Simulation summary

At the r²SCAN+U level, Ba2AcNpO6 [P21/c] shows an electrons per atom (filled shells, Ba 5p) of 5.9, a band centre from the valence band top (filled shells, Ba 5p) of -12.11 eV, an electrons per atom (filled shells, Ac 6d) of 1.1, a band centre from the valence band top (filled shells, Ac 6d) of -3.27 eV, an electrons per atom (filled shells, Ac 5f) of 0.5 and a band centre from the valence band top (filled shells, Ac 5f) of -2.65 eV.